1. the aqueous cleavage of the Si-N bond of SiF3-NHSiH3 (a cluster model of silicon nitride) by HF2⁻ with NH4⁺, 3 further explicit waters, etchant at 1 mol/L, its parts already together, associative path: PBE0-D3(BJ)/SMD//B3LYP-D4 (remark: this method missed its lab check) ΔG_RC relative to isolated reactants (T = 25 °C) 23.6 kJ mol⁻¹, Gibbs free energy at 25 °C of adduct intermediate Int1 referenced to the infinitely separated reactants -14.5 kJ mol⁻¹, Gibbs free energy change from the isolated reactants to the second transition state (involving 2 H transfers) at 25 °C 6.1 kJ mol⁻¹, G(INT2, adduct) − G(separated reactants) at 25 °C -5.6 kJ mol⁻¹, ΔG‡ for Si-F bond formation via TS3 measured from the separated reactants at 25 °C 5.5 kJ mol⁻¹, ΔG(INT3, adduct) vs. separated reactants at 25 °C -69.9 kJ mol⁻¹
2. aqueous cleavage of the Si-O bond of Si(OH)2-O in the ring Si(OH)2O(SiH2O)2 (a cluster model of strained SiO2) by water (helped by H3PO4), extra explicit waters: 3, etchant: 1 M, mechanism: associative: PBE0-D3(BJ)/SMD//B3LYP-D4 (remark: this method missed its lab check) ΔG_RC relative to isolated reactants (T = 25 °C) 20.1 kJ mol⁻¹, free energy of the Si–O bond-forming transition state TS1 relative to the isolated reactants at 25 °C 69.7 kJ mol⁻¹, Gibbs free energy at 25 °C of adduct intermediate Int1 referenced to the infinitely separated reactants 58.4 kJ mol⁻¹, G(INT2, adduct) − G(separated reactants) at 25 °C 61.9 kJ mol⁻¹, ΔG‡ for Si-O cleavage with H transfer via TS3 measured from the separated reactants at 25 °C 73.7 kJ mol⁻¹, Gibbs energy ΔG of the post-reactive complex relative to the reactants at infinite separation (25 °C) 6.7 kJ mol⁻¹
3. attack of aqueous OH⁻ on the SiGe cluster model Ge(SiH3)2(OH)-GeH3 with cleavage of the Ge–Ge bond, extra explicit waters: 3, etchant: 1 M, mechanism: associative: r2SCAN-D4/SMD//B3LYP-D4 (remark: this method missed its lab check) ΔG_RC relative to isolated reactants (T = 25 °C) 2.7 kJ mol⁻¹, relative Gibbs energy of TS1 (Ge-O bond forming and H transfer, 25 °C, separated reactants taken as zero) 28.4 kJ mol⁻¹, Gibbs free energy at 25 °C of adduct intermediate Int1 referenced to the infinitely separated reactants 30.7 kJ mol⁻¹, Gibbs energy change from the separated reactants to transition state 2 (Ge–Ge bond scission) at 25 °C 88.6 kJ mol⁻¹, G(INT2) − G(separated reactants) at 25 °C (bond broken, new group on the center) 57.3 kJ mol⁻¹, ΔG(TS3, H transfer) vs. separated reactants at 25 °C 68.2 kJ mol⁻¹
4. the aqueous cleavage of the Si-N bond of Si(NH2)2(OH)-NHSiH3 (a cluster model of silicon nitride) by HF with H3PO4, 3 further explicit waters, etchant at 1 mol/L, its parts already together, associative path: PBE0-D3(BJ)/SMD//B3LYP-D4 (remark: this method missed its lab check) ΔG_RC relative to isolated reactants (T = 25 °C) -7.3 kJ mol⁻¹, Gibbs free energy at 25 °C of adduct intermediate Int1 referenced to the infinitely separated reactants -79.8 kJ mol⁻¹, ΔG(separated reactants → transition state 2) for forming the Si–O bond at 25 °C -46.3 kJ mol⁻¹, G(INT2, adduct) − G(separated reactants) at 25 °C -61.8 kJ mol⁻¹, ΔG(INT3, adduct) vs. separated reactants at 25 °C -101.3 kJ mol⁻¹, Gibbs free energy of the fourth transition state (Si-N bond cleavage) relative to the separated reactants at 25 °C -75.6 kJ mol⁻¹
5. Si cluster model SiF3-SiH3 undergoing Si-Si oxidation by aqueous peroxyacetic acid, with 3 extra water molecules treated explicitly, 1 mol L⁻¹ etchant, oxidation via a multistep mechanism: ωB97M-V/C-PCM//B3LYP-D4 (remark: this method missed its lab check) ΔG_RC relative to isolated reactants (T = 25 °C) 31.3 kJ mol⁻¹, relative Gibbs energy of TS1 (Si-O bond forming and H transfer, 25 °C, separated reactants taken as zero) 41.8 kJ mol⁻¹, Gibbs free energy change for forming the intermediate adduct from the separated reactants at 25 °C 40.7 kJ mol⁻¹, Gibbs free energy change from the separate reactants to transition state 2 (Si–O bond formation, Si–Si and O–O bond rupture, H transfer) at 25 °C 63.3 kJ mol⁻¹, Gibbs energy ΔG of the post-reactive complex relative to the reactants at infinite separation (25 °C) -517.3 kJ mol⁻¹
6. reaction of Si(OH)3-OH with NH3 in water that breaks the Si-O bond, extra explicit waters: 3, etchant: 1 M, mechanism: associative: ωB97M-V/C-PCM//B3LYP-D4 (remark: this method missed its lab check) ΔG_RC relative to isolated reactants (T = 25 °C) 8.3 kJ mol⁻¹, free energy of the Si–N bond-forming transition state TS1 relative to the isolated reactants at 25 °C 56.1 kJ mol⁻¹, Gibbs free energy at 25 °C of adduct intermediate Int1 referenced to the infinitely separated reactants 43.3 kJ mol⁻¹, G(INT2, adduct) − G(separated reactants) at 25 °C 111.3 kJ mol⁻¹, Gibbs energy ΔG of the post-reactive complex relative to the reactants at infinite separation (25 °C) 51.1 kJ mol⁻¹
7. cleavage of the Si–F bond by water, assisted by HF, in the SiH2(SiH3)–F cluster model of halogen-etched silicon in aqueous solution, extra explicit waters: 3, etchant: 1 M, mechanism: associative: DLPNO-CCSD(T)/CBS//B3LYP-D4 plus ωB97M-V/SMD solvation (remark: this method missed its lab check) ΔG_RC relative to isolated reactants (T = 25 °C) 33.2 kJ mol⁻¹, Gibbs free energy change for forming the intermediate adduct from the separated reactants at 25 °C 36.9 kJ mol⁻¹, free energy at 25 °C of the transition state TS2 for Si–F cleavage with 2-fold H transfer relative to the reactants at infinite separation 72.3 kJ mol⁻¹, Gibbs energy ΔG of the post-reactive complex relative to the reactants at infinite separation (25 °C) 52.4 kJ mol⁻¹
8. Si-H bond oxidation by aqueous HO2⁻ (SiGe cluster model SiH(GeH3)F-H), with 3 extra water molecules treated explicitly, 1 mol L⁻¹ etchant, oxidation via a multistep mechanism: PBE0-D3(BJ)/SMD//B3LYP-D4 (remark: this method missed its lab check) ΔG_RC relative to isolated reactants (T = 25 °C) 22.3 kJ mol⁻¹, Gibbs free energy change for forming the intermediate adduct from the separated reactants at 25 °C -33.3 kJ mol⁻¹, Gibbs free energy of TS2 (H–O formation, Si–H and O–O cleavage, H transfer) relative to the separated reactants at 25 °C 21.2 kJ mol⁻¹, Gibbs energy ΔG of the post-reactive complex relative to the reactants at infinite separation (25 °C) -455.6 kJ mol⁻¹
9. Ge–O bond cleavage in GeCl2(OH)-OGeH3 (a cluster model of GeO2) by H2O2 in aqueous solution with the reagent's O–O bond left intact, extra explicit waters: 3, etchant: 1 M, mechanism: associative: ωB97M-V/SMD//B3LYP-D4 (remark: this method missed its lab check) ΔG_RC relative to isolated reactants (T = 25 °C) 21.7 kJ mol⁻¹, Gibbs free energy at 25 °C of adduct intermediate Int1 referenced to the infinitely separated reactants 41.1 kJ mol⁻¹, G(INT2, adduct) − G(separated reactants) at 25 °C 38.3 kJ mol⁻¹, TS3 free energy vs. free reactants (Ge-O bond rupture, 25 °C) 55.2 kJ mol⁻¹, Gibbs energy ΔG of the post-reactive complex relative to the reactants at infinite separation (25 °C) 37.8 kJ mol⁻¹
10. the aqueous oxidation of the Si-Si bond of Si(OH)3-SiH3 (a cluster model of silicon) by H2O2 with HCl, 3 further explicit waters, etchant at 1 mol/L, its parts already together, multistep oxidation: ωB97M-V/SMD//B3LYP-D4 (remark: this method missed its lab check) ΔG_RC relative to isolated reactants (T = 25 °C) 8.3 kJ mol⁻¹, free energy of the Si–O bond-forming transition state TS1 relative to the isolated reactants at 25 °C 58.1 kJ mol⁻¹, Gibbs free energy at 25 °C of adduct intermediate Int1 referenced to the infinitely separated reactants 51.0 kJ mol⁻¹, free energy of the hydrogen-transfer transition state TS2 with respect to the isolated reactants at 25 °C 52.6 kJ mol⁻¹, G(INT2, adduct) − G(separated reactants) at 25 °C 52.1 kJ mol⁻¹, Gibbs energy of the third transition state relative to the separated reactants (Si-O forms, Si-Si breaks, O-O breaks and H transfer, 25 °C) 90.4 kJ/mol
11. Ge–O bond cleavage in Ge(OH)2F-OGe(OH)3 (a cluster model of GeO2) by H2O2 in aqueous solution with the reagent's O–O bond left intact, extra explicit waters: 3, etchant: 1 M, mechanism: associative: LC-ωPBE-D3(BJ)/SMD//B3LYP-D4 (remark: this method missed its lab check) ΔG_RC relative to isolated reactants (T = 25 °C) 16.5 kJ mol⁻¹, relative Gibbs energy of TS1 (Ge-O bond forming and H transfer, 25 °C, separated reactants taken as zero) 30.8 kJ mol⁻¹, Gibbs free energy at 25 °C of adduct intermediate Int1 referenced to the infinitely separated reactants 28.4 kJ mol⁻¹, free energy of the hydrogen-transfer transition state TS2 with respect to the isolated reactants at 25 °C 35.3 kJ mol⁻¹, G(INT2, adduct) − G(separated reactants) at 25 °C 36.7 kJ mol⁻¹, TS3 free energy vs. free reactants (Ge-O bond rupture, 25 °C) 46.2 kJ mol⁻¹
12. aqueous cleavage of the Hf-O bond of Hf(OH)3-OSi(OH)3 (a cluster model of a silicate of Hf) by water, model with 3 extra explicit waters, bond hydrolysis in pure water: ωB97M-V/C-PCM//B3LYP-D4 (remark: this method missed its lab check; includes the metal's uptake of water; the metal may hold too few waters; forms with a further bridge, which can be much lower, were left out) ΔG_RC relative to isolated reactants (T = 25 °C) -66.7 kJ mol⁻¹, Gibbs energy of activation Δ‡G from separated reactants (hafnium–oxygen bond cleavage, T = 25 °C) -1.5 kJ mol⁻¹, Gibbs energy ΔG of the post-reactive complex relative to the reactants at infinite separation (25 °C) -39.9 kJ mol⁻¹
13. aqueous reaction between the OH⁻ anion and Si(SiH3)3-H (a cluster analogue of silicon) that breaks the Si–H bond, extra explicit waters: 3, etchant: 1 M, mechanism: associative: ωB97M-V/C-PCM//B3LYP-D4 (remark: this method missed its lab check) ΔG_RC relative to isolated reactants (T = 25 °C) 41.8 kJ mol⁻¹, free energy of the Si–O bond-forming transition state TS1 relative to the isolated reactants at 25 °C 44.5 kJ mol⁻¹, Gibbs free energy change for forming the intermediate adduct from the separated reactants at 25 °C 28.3 kJ mol⁻¹, ΔG(TS2, Si–H cleavage + H transfer) vs. separated reactants at 25 °C 76.8 kJ mol⁻¹, Gibbs energy ΔG of the post-reactive complex relative to the reactants at infinite separation (25 °C) -53.6 kJ mol⁻¹
14. cleavage of the Hf–O bond by aqueous OH⁻ in the Hf(OH)3-OHf(OH)3 cluster model of HfO2, 1 further explicit water, etchant at 1 mol/L, hydrolysis: ωB97M-V/C-PCM//B3LYP-D4 (remark: this method missed its lab check; includes the metal's uptake of water; the metal may hold too few waters; with so few waters the separated reactants lie too high, so the etchant seems too reactive; forms with a further bridge, which can be much lower, were left out) ΔG_RC relative to isolated reactants (T = 25 °C) -164.1 kJ mol⁻¹, Gibbs energy of activation Δ‡G from separated reactants (hafnium–oxygen bond cleavage, T = 25 °C) -94.7 kJ mol⁻¹, Gibbs energy ΔG of the post-reactive complex relative to the reactants at infinite separation (25 °C) -86.4 kJ mol⁻¹
15. SiF3–OSi(OH)2F + H2O (aqueous Si–O cleavage assisted by H3PO4, SiO2 cluster model), extra explicit waters: 3, etchant: 1 M, mechanism: associative: LC-ωPBE-D3(BJ)/SMD//B3LYP-D4 (remark: this method missed its lab check) ΔG_RC relative to isolated reactants (T = 25 °C) 6.4 kJ mol⁻¹, Gibbs free energy at 25 °C of adduct intermediate Int1 referenced to the infinitely separated reactants 12.6 kJ mol⁻¹, free energy of the hydrogen-transfer transition state TS2 with respect to the isolated reactants at 25 °C 22.8 kJ mol⁻¹, G(INT2, adduct) − G(separated reactants) at 25 °C 8.4 kJ mol⁻¹, ΔG‡ for Si-O cleavage with H transfer via TS3 measured from the separated reactants at 25 °C 38.6 kJ mol⁻¹, Gibbs energy ΔG of the post-reactive complex relative to the reactants at infinite separation (25 °C) 28.8 kJ mol⁻¹
16. cleavage of the Si–N bond of the silicon nitride cluster model SiF3-N(SiH3)2 by H3PO4 in aqueous solution, extra explicit waters: 3, etchant: 1 M, mechanism: associative: LC-ωPBE-D3(BJ)/SMD//B3LYP-D4 (remark: this method missed its lab check) ΔG_RC relative to isolated reactants (T = 25 °C) 29.8 kJ mol⁻¹, free energy of the Si–O bond-forming transition state TS1 relative to the isolated reactants at 25 °C 30.0 kJ mol⁻¹, Gibbs free energy at 25 °C of adduct intermediate Int1 referenced to the infinitely separated reactants 9.8 kJ mol⁻¹, free energy of the hydrogen-transfer transition state TS2 with respect to the isolated reactants at 25 °C 36.0 kJ mol⁻¹, G(INT2, adduct) − G(separated reactants) at 25 °C 10.5 kJ mol⁻¹, TS3 free energy vs. free reactants (Si-N bond rupture, 25 °C) 31.0 kJ mol⁻¹
17. Si–Ge bond oxidation in SiH(GeH3)(OH)-GeH3 (SiGe cluster model) by aqueous H2O2, with 3 extra water molecules treated explicitly, 1 mol L⁻¹ etchant, oxidation via a multistep mechanism: PBE0-D3(BJ)/SMD//B3LYP-D4 (remark: this method missed its lab check) ΔG_RC relative to isolated reactants (T = 25 °C) 20.3 kJ mol⁻¹, Gibbs free energy at 25 °C of adduct intermediate Int1 referenced to the infinitely separated reactants 73.3 kJ mol⁻¹, G(INT2, adduct) − G(separated reactants) at 25 °C 42.4 kJ mol⁻¹, Gibbs energy of the third transition state relative to the separated reactants (Ge-O forms, Si-Ge breaks, O-O breaks and H transfer, 25 °C) 77.8 kJ/mol, Gibbs energy ΔG of the post-reactive complex relative to the reactants at infinite separation (25 °C) -419.2 kJ mol⁻¹
18. the aqueous cleavage of the Si-N bond of Si(OH)3-N(SiH3)2 (a cluster model of silicon nitride) by NH3, 3 further explicit waters, etchant at 1 mol/L, associative path: r2SCAN-D4/SMD//B3LYP-D4 (remark: this method missed its lab check) ΔG_RC relative to isolated reactants (T = 25 °C) 9.1 kJ mol⁻¹, free energy of the Si–N bond-forming transition state TS1 relative to the isolated reactants at 25 °C 107.4 kJ mol⁻¹, Gibbs free energy change for forming the intermediate adduct from the separated reactants at 25 °C 85.7 kJ mol⁻¹, Gibbs energy ΔG of the post-reactive complex relative to the reactants at infinite separation (25 °C) 13.1 kJ mol⁻¹
19. the aqueous cleavage of the Si-H bond of Si(SiH3)3-H (a cluster model of silicon) by H3PO4, 3 further explicit waters, etchant at 1 mol/L, direct path with no adduct: r2SCAN-D4/SMD//B3LYP-D4 (remark: this method missed its lab check) ΔG_RC relative to isolated reactants (T = 25 °C) 27.5 kJ mol⁻¹, transition-state Gibbs energy with respect to the separated reactants at 25 °C (Si-O bond forming, Si-H bond breaking, 2 hydrogen transfers) 108.8 kJ mol⁻¹, Gibbs energy ΔG of the post-reactive complex relative to the reactants at infinite separation (25 °C) -20.9 kJ mol⁻¹
20. reaction of HF with Si(NH2)3–NHBH2 (model compound for SiBN) that cleaves the Si–N linkage in aqueous solution, extra explicit waters: 3, etchant: 1 M, mechanism: associative: ωB97M-V/SMD//B3LYP-D4 (remark: this method missed its lab check) ΔG_RC relative to isolated reactants (T = 25 °C) 4.0 kJ mol⁻¹, free energy of the Si–F bond-forming transition state TS1 relative to the isolated reactants at 25 °C 6.1 kJ mol⁻¹, Gibbs free energy at 25 °C of adduct intermediate Int1 referenced to the infinitely separated reactants -45.7 kJ mol⁻¹, ΔG(isolated reactants → TS2) at 25 °C (Si-O formation and 2 H transfers in TS2) 30.0 kJ mol⁻¹, G(INT2, adduct) − G(separated reactants) at 25 °C -57.3 kJ mol⁻¹, ΔG of TS3 vs. separated reactants (Si-N bond breaking, 2 H transfers, 25 °C) 36.1 kJ mol⁻¹
21. wet-chemical Si-Ge bond oxidation in SiGe (Si(GeH3)(OH)2-GeH3 cluster) by aqueous H2O2 containing HCl, +3 explicit H2O, [preassociated etchant] = 1 M, stepwise oxidation: r2SCAN-D4/SMD//B3LYP-D4 (remark: this method missed its lab check) ΔG_RC relative to isolated reactants (T = 25 °C) 5.5 kJ mol⁻¹, relative Gibbs energy of TS1 (Si-O bond forming and H transfer, 25 °C, separated reactants taken as zero) 50.6 kJ mol⁻¹, Gibbs free energy change for forming the intermediate adduct from the separated reactants at 25 °C 46.1 kJ mol⁻¹, G_rel of TS2 (Ge–O formation, Si–Ge and O–O scission, H-transfer, 25 °C, zero at isolated reactants) 50.8 kJ mol⁻¹, Gibbs energy ΔG of the post-reactive complex relative to the reactants at infinite separation (25 °C) -466.7 kJ mol⁻¹
22. Si–Ge bond scission in Si(GeH3)(OH)2-GeH3, a molecular model of SiGe, via acidic hydrolysis with H3O⁺ in water, reactants plus 3 explicit H2O, etchant conc. 1 M, direct non-adduct route: r2SCAN-D4/SMD//B3LYP-D4 (remark: this method missed its lab check; probably too high, as the hydronium must stay beside the bond) ΔG_RC relative to isolated reactants (T = 25 °C) 25.8 kJ mol⁻¹, Gibbs free energy of the first transition state (Si–O formation, Si–Ge cleavage and H transfer) relative to the separated reactants at 25 °C 117.2 kJ mol⁻¹, G(intermediate) − G(separated reactants) at 25 °C (bond broken, new group on the center) 97.2 kJ mol⁻¹, Gibbs energy ΔG of the post-reactive complex relative to the reactants at infinite separation (25 °C) -48.4 kJ mol⁻¹
23. aqueous-phase Si–N bond scission by F⁻/NH4⁺ in the SiN_x model cluster Si(OH)3-NH2, 3 additional explicit water molecules, 1 M preassociated etchant, associative pathway: r2SCAN-D4/SMD//B3LYP-D4 (remark: this method missed its lab check) ΔG_RC relative to isolated reactants (T = 25 °C) 9.8 kJ mol⁻¹, relative Gibbs energy of TS1 (Si-F bond forming and H transfer, 25 °C, separated reactants taken as zero) 29.9 kJ mol⁻¹, Gibbs free energy change for forming the intermediate adduct from the separated reactants at 25 °C -20.5 kJ mol⁻¹, Gibbs energy at 25 °C of the second transition state, where the silicon–nitrogen bond breaks, referenced to infinitely separated reactants -8.6 kJ mol⁻¹, Gibbs energy ΔG of the post-reactive complex relative to the reactants at infinite separation (25 °C) -32.3 kJ mol⁻¹
24. Ge–Sn oxidation reaction between HO2⁻ and the GeF3–SnH3 molecular cluster model of GeSn in aqueous solution, 3 further explicit waters, etchant at 1 mol/L: ωB97M-V/C-PCM//B3LYP-D4 (remark: this method missed its lab check) ΔG_RC relative to isolated reactants (T = 25 °C) 76.9 kJ mol⁻¹, Gibbs energy ΔG of the post-reactive complex relative to the reactants at infinite separation (25 °C) -437.5 kJ mol⁻¹
25. the aqueous cleavage of the Si-N bond of SiF3-N(SiH3)2 (a cluster model of silicon nitride) by NH2OH (by its O), 3 further explicit waters, etchant at 1 mol/L, associative path: r2SCAN-D4/SMD//B3LYP-D4 (remark: this method missed its lab check) ΔG_RC relative to isolated reactants (T = 25 °C) 25.7 kJ mol⁻¹, relative Gibbs energy of TS1 (Si-O bond forming and H transfer, 25 °C, separated reactants taken as zero) 37.8 kJ mol⁻¹, Gibbs free energy at 25 °C of adduct intermediate Int1 referenced to the infinitely separated reactants -27.9 kJ mol⁻¹, Gibbs free energy change from the isolated reactants to the second transition state (involving 2 H transfers) at 25 °C 21.6 kJ mol⁻¹, G(INT2, adduct) − G(separated reactants) at 25 °C 8.6 kJ mol⁻¹, ΔG‡ for Si-O bond formation via TS3 measured from the separated reactants at 25 °C 30.4 kJ mol⁻¹
26. cleavage of the Si–N bond of the silicon nitride cluster model Si(OH)3-NH2 by H3PO4 in aqueous solution, extra explicit waters: 4, etchant: 1 M, mechanism: associative: LC-ωPBE-D3(BJ)/SMD//B3LYP-D4 (remark: this method missed its lab check) ΔG_RC relative to isolated reactants (T = 25 °C) -11.6 kJ mol⁻¹, free energy of the Si–O bond-forming transition state TS1 relative to the isolated reactants at 25 °C 2.0 kJ mol⁻¹, Gibbs free energy change for forming the intermediate adduct from the separated reactants at 25 °C -30.2 kJ mol⁻¹, Gibbs energy at 25 °C of the second transition state, where the silicon–nitrogen bond breaks, referenced to infinitely separated reactants -2.8 kJ mol⁻¹, Gibbs energy ΔG of the post-reactive complex relative to the reactants at infinite separation (25 °C) -68.1 kJ mol⁻¹
27. Si-Ge bond breaking by F⁻(aq) in SiGe modeled as a Si(GeH3)F2-GeH3 cluster, extra explicit waters: 3, etchant: 1 M, mechanism: associative: r2SCAN-D4/SMD//B3LYP-D4 (remark: this method missed its lab check) ΔG_RC relative to isolated reactants (T = 25 °C) 30.3 kJ mol⁻¹, Gibbs free energy at 25 °C of adduct intermediate Int1 referenced to the infinitely separated reactants -6.3 kJ mol⁻¹, Gibbs energy at 25 °C of the second transition state, where the silicon–germanium bond breaks, referenced to infinitely separated reactants 37.1 kJ mol⁻¹, G(INT2) − G(separated reactants) at 25 °C (bond broken, new group on the center) 27.8 kJ mol⁻¹, relative Gibbs energy of IM3 at 25 °C (bond broken, new group bound to the center, separated reactants = 0) 8.3 kJ mol⁻¹, Gibbs free energy change at 25 °C from the separated reactants to transition state 4 (in which 2 H transfers occur) 5.3 kJ mol⁻¹
28. Si cluster model Si(OH)2F-SiH3 undergoing Si-Si oxidation by aqueous peroxyacetic acid, with 3 extra water molecules treated explicitly, 1 mol L⁻¹ etchant, oxidation via a multistep mechanism: ωB97M-V/C-PCM//B3LYP-D4 (remark: this method missed its lab check) ΔG_RC relative to isolated reactants (T = 25 °C) 18.2 kJ mol⁻¹, free energy of TS1 with respect to the isolated reactants at 25 °C (Si–O formation with 2 H transfers) 61.9 kJ mol⁻¹, Gibbs free energy change for forming the intermediate adduct from the separated reactants at 25 °C 55.2 kJ mol⁻¹, Gibbs free energy change from the separate reactants to transition state 2 (Si–O bond formation, Si–Si and O–O bond rupture, H transfer) at 25 °C 70.1 kJ mol⁻¹, Gibbs energy ΔG of the post-reactive complex relative to the reactants at infinite separation (25 °C) -534.5 kJ mol⁻¹
29. H3PO4-mediated hydrolytic cleavage of the Si–Si bond of the silicon model cluster Si(SiH3)2(OH)-SiH3 in water, reactants plus 3 explicit H2O, etchant conc. 1 M, direct non-adduct route: r2SCAN-D4/SMD//B3LYP-D4 (remark: this method missed its lab check; a structure keeps a stray imaginary mode) ΔG_RC relative to isolated reactants (T = 25 °C) 9.8 kJ mol⁻¹
30. the aqueous cleavage of the Si-H bond of SiH(SiH3)2-H (a cluster model of silicon) by OH⁻, no further explicit waters, etchant at 1 mol/L, associative path: r2SCAN-D4/SMD//B3LYP-D4 (remark: this method missed its lab check; with so few waters the separated reactants lie too high, so the etchant seems too reactive) ΔG_RC relative to isolated reactants (T = 25 °C) 16.6 kJ mol⁻¹, free energy of the Si–O bond-forming transition state TS1 relative to the isolated reactants at 25 °C 24.7 kJ mol⁻¹, Gibbs free energy change for forming the intermediate adduct from the separated reactants at 25 °C -21.7 kJ mol⁻¹, ΔG(TS2, Si–H cleavage + H transfer) vs. separated reactants at 25 °C 16.1 kJ mol⁻¹, Gibbs energy ΔG of the post-reactive complex relative to the reactants at infinite separation (25 °C) -85.4 kJ mol⁻¹
31. the aqueous cleavage of the Si-O bond of Si(OH)3-OSiH3 (a cluster model of SiO2) by HF2⁻, no further explicit waters, etchant at 1 mol/L, associative path: ωB97M-V/SMD//B3LYP-D4 (remark: this method missed its lab check; with so few waters the separated reactants lie too high, so the etchant seems too reactive) ΔG_RC relative to isolated reactants (T = 25 °C) -7.7 kJ mol⁻¹, free energy of the Si–F bond-forming transition state TS1 relative to the isolated reactants at 25 °C 23.3 kJ mol⁻¹, Gibbs free energy change for forming the intermediate adduct from the separated reactants at 25 °C 10.9 kJ mol⁻¹, Gibbs free energy of TS2 (Si–O bond cleavage with H transfer) relative to the separated reactants at 25 °C 28.0 kJ mol⁻¹, Gibbs energy ΔG of the post-reactive complex relative to the reactants at infinite separation (25 °C) -16.7 kJ mol⁻¹
32. reaction of HF with TiF3–OTi(OH)3 (model compound for TiO2) that cleaves the Ti–O linkage in aqueous solution, explicit solvation by 3 further H2O, 1 mol dm⁻³ etchant, mechanism in which the metal first coordinates the new ligand: PBE0-D3(BJ)/SMD//B3LYP-D4 (remark: this method missed its lab check; includes the metal's uptake of water; the metal may hold too few waters; forms with a further bridge, which can be much lower, were left out) ΔG_RC relative to isolated reactants (T = 25 °C) -17.2 kJ mol⁻¹, free energy of TS1 with respect to the isolated reactants at 25 °C (Ti–F formation with 2 H transfers) 11.7 kJ mol⁻¹, intermediate free energy referenced to the free reactants (bond not yet broken, entering group other than water bonded to the metal, 25 °C) -39.9 kJ mol⁻¹, Gibbs energy ΔG of the post-reactive complex relative to the reactants at infinite separation (25 °C) -25.9 kJ mol⁻¹